| Crystal | Space group | Case | Functional | DOS within ~0.2 eV of EF [states/eV per atom] | Mean magnitude of the group velocity on the Fermi surface [10⁵ m/s] | Spin polarisation in the vicinity of the Fermi level [%] | Largest local spin magnetic moment μ_spin [Bohr magnetons] |
|---|---|---|---|---|---|---|---|
| rhombohedral NiCu | R-3m | on the lattice of PtCu | vdW-DF-cx | 1.132 | 2.746 | -27.52 | 0.146 |